## non-crystalline SiO2 with 4.1 surface OH per nm², reaction O-H* + O-Ni(C5H5)* → (O)2Ni* + CpH (later ligand exchange; following O-H* + NiCp2 → O-Ni(C5H5)* + CpH; the grafted Ni is bonded to one O and one OH of the surface), surface supercell of 1.45 nm²
transition-state theory on ωB97M-V//r2SCAN+rVV10 results
remark: r2SCAN+rVV10 missed its lab check on barriers; a higher saddle may lie on the way; a lower path may exist; one patch of a glass that a learned potential made; the products lie above the transition state
log10 of the rate constant of crossing the barrier in s⁻¹ (100 °C): -4.2
log10 of the rate constant of crossing the barrier in s⁻¹ (200 °C): -0.6
log10 of the rate constant of crossing the barrier in s⁻¹ (300 °C): 1.7
log10 of the rate constant of crossing the barrier in s⁻¹ (400 °C): 3.4